First-principles data

Re on Ti's site in tetragonal SrTiO3 (space group I4/mcm) (charge 0, spin 3/2, about C4h symmetry, nucleus: Re with 6 O at 1.99 Å, part of the defect and with the most spin) was studied in DD-PBE0 on HSE06 geometries (remark: transition-metal guests' couplings missed their lab check; some of the distortion may be the host's own; the orbital term is left out, and may be large), where its anisotropic ¹⁸⁷Re hyperfine constant b (A∥ = a + 2b) equals -0.17 MHz.
Re on Si's site in α-quartz SiO2 (space group P3221) (charge +2, spin 1/2, about C2 symmetry, nucleus: Re with 4 O at 1.77 Å, part of the defect and with the most spin) was studied in HSE06 (remark: transition-metal guests' couplings missed their lab check; the orbital term is left out, and may be large), where its anisotropic ¹⁸⁷Re hyperfine constant b (A∥ = a + 2b) equals 190 MHz.